{"compound": "wurtzite AlN", "space_group": "P63mc", "system": "Li on Al's site next to Si on Al's site, charge -1, C1 symmetry", "method": "PBEsol at r2SCAN's lattice", "shortest Si–N bond length at the defect [Å]": 1.712}